1. YSbV<sub>2</sub>O<sub>8</sub> in I-4m2, No. 119: r²SCAN+D3(BJ)-ATM hole mass (harmonic mean over directions) 1.682 m_e